Computed values

At the transition-state theory on optB88-vdW//r2SCAN+rVV10 level, the reaction Ge2H6 → Ge2H5* + H* (with the H going to the surface's N, opening one of the surface's Si-N bonds) on amorphous Si3N4 with 4.3×10¹⁴ cm⁻² NH2 and 4.3×10¹⁴ cm⁻² NH (supercell area 1.16 nm², p_gas = 10 Pa) (remark: r2SCAN+rVV10 missed its lab check on sticking probabilities; its edge-sharing tetrahedra may be unusually reactive; one patch of a glass that a learned potential made; the slab has a lower form; with estimated vibrations) shows an E_a(from adsorbed state, 250 °C) in the Arrhenius rate law of 0.69 eV, a log10 of the rate constant from the adsorbed state in s⁻¹ at 250 °C of 6.2, a log10 of the back-reaction rate constant in s⁻¹ at 250 °C of 9.3 and a log10 of the site-normalised forward rate (s⁻¹) at 250 °C, reverse step neglected of -1.2.
At the transition-state theory on optB88-vdW//r2SCAN+rVV10 level, the reaction C5H4N* + H2O → pyridine + OH* at a full inhibitor layer of pyridine (bound by pyridine → C5H4N* + ½ H2; 4.5 per nm²) on bare TiN(100) slab (supercell area 1.78 nm², p_gas = 10 Pa) (remark: r2SCAN+rVV10 missed its lab check on layers' densities and losses) shows an E_a(from adsorbed state, 250 °C) in the Arrhenius rate law of 0.16 eV, a log10 of the rate constant from the adsorbed state in s⁻¹ at 250 °C of 11.3, a log10 of the back-reaction rate constant in s⁻¹ at 250 °C of 3.2, an E_a for desorption of the gaseous product (Arrhenius, 250 °C) of 1.14 eV, a log10 k_des (k_des in s⁻¹) for the gaseous product at 250 °C of 6.8 and a log10 of the reaction probability at 250 °C of 0.0.
At the transition-state theory on rev-vdW-DF2//r2SCAN+rVV10 level, the reaction [C4H10O2Si]H* + MoCl5 → [C4H10O2Si]MoCl4* + HCl at a full inhibitor layer of butyltrihydroxysilane (bound by Si(nBu)(OH)3 + H* → SiC4H11O2* + H2O; 2.8 per nm²), less one molecule per cell, on OH-terminated amorphous SiO2 (4.1 OH nm⁻²) (supercell area 1.45 nm², p_gas = 10 Pa) (remark: not checked against measurements; an unconfirmed saddle; one patch of a glass that a learned potential made; the slab has a lower form; with estimated vibrations) shows an E_a(from adsorbed state, 400 °C) in the Arrhenius rate law of 1.09 eV, a log10 of the rate constant from the adsorbed state in s⁻¹ at 400 °C of 6.4 and a log10 of the reaction probability at 400 °C of -3.4.
According to transition-state theory on rev-vdW-DF2//r2SCAN+rVV10, the reaction O-[C3H9Si]* + Mo(NtBu)2(NMe2)2 → O-Mo(NtBu)2(NMe2)* + [C3H9Si]NMe2 (Mo(NtBu)2(NMe2)2 = bis(tert-butylimido)bis(dimethylamido)molybdenum) at a full inhibitor layer of (dimethylamino)trimethylsilane (bound by SiMe3(NMe2) + H* → SiC3H9* + C2H7N; 2.7 per nm²) on OH-terminated amorphous Al2O3 (7.2 OH nm⁻²) (supercell area 1.11 nm², p_gas = 10 Pa) (remark: not checked against measurements; crowded by its periodic images; one patch of a glass that a learned potential made; the slab has a lower form; with estimated vibrations) has an E_a(from adsorbed state, 250 °C) in the Arrhenius rate law of 2.36 eV and a log10 of the rate constant from the adsorbed state in s⁻¹ at 250 °C of -12.5.
At the transition-state theory on optB88-vdW//r2SCAN+rVV10 level, the reaction TiBr4 → TiBr3* + Br* on pristine Cu(111) (supercell area 0.88 nm², p_gas = 10 Pa) (remark: r2SCAN+rVV10 missed its lab check on sticking probabilities; a lower path may exist; a structure isn't fully relaxed) shows an E_a(from adsorbed state, 250 °C) in the Arrhenius rate law of 0.13 eV, a log10 of the rate constant from the adsorbed state in s⁻¹ at 250 °C of 11.3, a log10 of the back-reaction rate constant in s⁻¹ at 250 °C of 10.3 and a log10 of the site-normalised forward rate (s⁻¹) at 250 °C, reverse step neglected of 4.1.
At the transition-state theory on r2SCAN+rVV10 level, the reaction SiH2Cl2 → SiH2Cl* + Cl* on bare Ge(100), with buckled dimers (p(2×2)) (1.28 nm² cell, gas at 10 Pa) (remark: this method missed its lab check on sticking probabilities; a lower path may exist) shows an E_a(from adsorbed state, 250 °C) in the Arrhenius rate law of 0.30 eV, a log10(A / s⁻¹) for the reaction from the adsorbed state at 250 °C of 11.9, a log10 of the rate constant from the adsorbed state in s⁻¹ at 250 °C of 9.0, a log10 of the back-reaction rate constant in s⁻¹ at 250 °C of 0.4 and a log10 of the site-normalised forward rate (s⁻¹) at 250 °C, reverse step neglected of 1.3.
At the transition-state theory on HSE06-D3(BJ)//r2SCAN+rVV10 level, the reaction O-H* + HfCl4 → O-HfCl3* + HCl at a full inhibitor layer of butanethiol (bound by BuSH + OH* → C4H9S* + H2O; 3.0 per nm²) on monoclinic ZrO2(-111), hydroxylated (4.5 bridging OH per nm²) (supercell area 1.33 nm², p_gas = 10 Pa) (remark: not checked against measurements; from a constrained structure, not a true saddle; the products lie above the transition state; with estimated vibrations) shows an E_a(from adsorbed state, 250 °C) in the Arrhenius rate law of 1.14 eV, a log10 of the rate constant from the adsorbed state in s⁻¹ at 250 °C of 2.2 and a log10 of the reaction probability at 250 °C of 0.0.
At the transition-state theory on r2SCAN+rVV10 level, the reaction HfCl4 → HfCl3* + Cl* at a full inhibitor layer of HCOOH (bound by HCOOH → CHO2* + ½ H2; 7.4 per nm²) on pristine W(110) (supercell area 1.48 nm², p_gas = 10 Pa) (remark: not checked against measurements; the inhibitors move aside, over an unknown barrier; with estimated vibrations) shows an E_a(from adsorbed state, 250 °C) in the Arrhenius rate law of 1.23 eV, a log10(A / s⁻¹) for the reaction from the adsorbed state at 250 °C of 13.1, a log10 of the rate constant from the adsorbed state in s⁻¹ at 250 °C of 1.3, a log10 of the back-reaction rate constant in s⁻¹ at 250 °C of 6.4 and a log10 of the site-normalised forward rate (s⁻¹) at 250 °C, reverse step neglected of 1.2.
According to transition-state theory on ωB97M-V//r2SCAN+rVV10, the reaction O-H* + HfCp(NMe2)3 → O-Hf(C5H5)(NMe2)2* + HNMe2 (HfCp(NMe2)3 = (cyclopentadienyl)tris(dimethylamido)hafnium) at a full inhibitor layer of (dimethylamino)trimethylsilane (bound by SiMe3(NMe2) + H* → SiC3H9* + C2H7N; 2.5 per nm²) on amorphous HfO2 with 6.7 OH per nm² (1.19 nm² cell, gas at 10 Pa) (remark: not checked against measurements; a surface atom is drawn up, over an unknown barrier; an unconfirmed saddle; one patch of a glass that a learned potential made; with estimated vibrations) has an E_a(from adsorbed state, 250 °C) in the Arrhenius rate law of 2.01 eV, a log10 of the rate constant from the adsorbed state in s⁻¹ at 250 °C of -11.3, a log10 of the back-reaction rate constant in s⁻¹ at 250 °C of 5.3 and a log10 of the reaction probability at 250 °C of -21.7.
At the transition-state theory on optB88-vdW//r2SCAN+rVV10 level, the reaction [C6H6N]H* + Hf(NMe2)4 → [C6H6N]Hf(NMe2)3* + HNMe2 (Hf(NMe2)4 = tetrakis(dimethylamido)hafnium) at a full inhibitor layer of aniline (bound by aniline → aniline*; 1.8 per nm²) on pristine Pt(111) (supercell area 1.67 nm², p_gas = 10 Pa) (remark: not checked against measurements; with estimated vibrations) shows an E_a(from adsorbed state, 250 °C) in the Arrhenius rate law of 0.67 eV, a log10 of the rate constant from the adsorbed state in s⁻¹ at 250 °C of 6.6, a log10 of the back-reaction rate constant in s⁻¹ at 250 °C of 4.2, an E_a for desorption of the gaseous product (Arrhenius, 250 °C) of 1.05 eV, a log10 k_des (k_des in s⁻¹) for the gaseous product at 250 °C of 7.4 and a log10 of the reaction probability at 250 °C of -3.7.
At the transition-state theory on r2SCAN+rVV10 level, the reaction Si-H* + MoO2Cl2 → Si-Cl* + MoHO2Cl at a full inhibitor layer of butylphosphonic acid (bound by BuPO3H2 + H* → PC4H10O3* + H2; 5.1 per nm²), less one molecule per cell, on Si(100)-(2×1):H with one H per dimer atom (supercell area 1.18 nm², p_gas = 10 Pa) (remark: not checked against measurements; from a constrained structure, not a true saddle; with estimated vibrations) shows an E_a(from adsorbed state, 400 °C) in the Arrhenius rate law of 1.51 eV, a log10(A / s⁻¹) for the reaction from the adsorbed state at 400 °C of 13.2, a log10 of the rate constant from the adsorbed state in s⁻¹ at 400 °C of 1.9, a log10 of the back-reaction rate constant in s⁻¹ at 400 °C of 5.4 and a log10 of the reaction probability at 400 °C of -9.2.
According to transition-state theory on r2SCAN+rVV10, the reaction [C6H5N]H* + MoCl5 → [C6H5N]MoCl4* + HCl at a full inhibitor layer of aniline (bound by aniline → C6H6N* + ½ H2; 2.6 per nm²) on pristine Mo(110) (supercell area 1.54 nm², p_gas = 10 Pa) (remark: not checked against measurements; each molecule is taken to wait as the bound ion; the adsorbed precursor is ionized, so this holds only at about one per cell; with estimated vibrations) has an E_a(from adsorbed state, 400 °C) in the Arrhenius rate law of 1.76 eV, a log10(A / s⁻¹) for the reaction from the adsorbed state at 400 °C of 12.0 and a log10 of the rate constant from the adsorbed state in s⁻¹ at 400 °C of -1.2.
At the transition-state theory on HSE06-D3(BJ)//r2SCAN+rVV10 level, the reaction Ru(tmm)(CO)3 → Ru(tmm)(CO)2* + CO (Ru(tmm)(CO)3 = tricarbonyl(trimethylenemethane)ruthenium) on AlN(0001), with NH2 on three in four of the top Al atoms and NH3 on the rest (1.00 nm² cell, gas at 10 Pa) (remark: r2SCAN+rVV10 missed its lab check on sticking probabilities; the polar slab has an unscreened field; the saddle may be that of another motion) shows an E_a(from adsorbed state, 250 °C) in the Arrhenius rate law of 1.89 eV, a log10 of the rate constant from the adsorbed state in s⁻¹ at 250 °C of -4.9, a log10 of the back-reaction rate constant in s⁻¹ at 250 °C of 3.3 and a log10 of the reaction probability at 250 °C of -17.8.
According to transition-state theory on rev-vdW-DF2//r2SCAN+rVV10, the reaction O-H* + Ru(EtCp)2 → O-Ru(EtCp)* + EtCpH (Ru(EtCp)2 = bis(ethylcyclopentadienyl)ruthenium) on amorphous MoO3 with 4.1 OH per nm² (a model of molybdenum's native oxide) (1.46 nm² cell, gas at 10 Pa) (remark: this method missed its lab check on sticking probabilities; an electron probably moves on adsorption; its electronic state is in doubt; one patch of a glass that a learned potential made; the adsorbed molecule is an ion) has an E_a(from adsorbed state, 250 °C) in the Arrhenius rate law of 1.19 eV and a log10 of the rate constant from the adsorbed state in s⁻¹ at 250 °C of 0.2.
According to transition-state theory on r2SCAN+rVV10, the reaction [C2H3O2]* + TiCl4 → Cl* + [C2H3O2]TiCl3* at a full inhibitor layer of acetic acid (bound by AcOH → C2H3O2* + ½ H2; 7.6 per nm²), less one molecule per cell, on pristine Ru(0001) (supercell area 1.57 nm², p_gas = 10 Pa) (remark: not checked against measurements; from a constrained structure, not a true saddle; with estimated vibrations) has an E_a(from adsorbed state, 250 °C) in the Arrhenius rate law of 0.27 eV, a log10(A / s⁻¹) for the reaction from the adsorbed state at 250 °C of 12.7, a log10 of the rate constant from the adsorbed state in s⁻¹ at 250 °C of 10.0, a log10 of the back-reaction rate constant in s⁻¹ at 250 °C of 0.8 and a log10 of the site-normalised forward rate (s⁻¹) at 250 °C, reverse step neglected of 3.5.
According to transition-state theory on r2SCAN+rVV10, the reaction Ru(EtCp)2 → C14H17Ru* + H* (by C-H scission; Ru(EtCp)2 = bis(ethylcyclopentadienyl)ruthenium) at a full inhibitor layer of aniline (bound by aniline → C6H6N* + ½ H2; 3.4 per nm²), less one molecule per cell, on bare WC(0001), ending in W (0.88 nm² cell, gas at 10 Pa) (remark: not checked against measurements; crowded by its periodic images; with estimated vibrations) has an E_a(from adsorbed state, 250 °C) in the Arrhenius rate law of 0.34 eV, a log10(A / s⁻¹) for the reaction from the adsorbed state at 250 °C of 13.4 and a log10 of the rate constant from the adsorbed state in s⁻¹ at 250 °C of 10.2.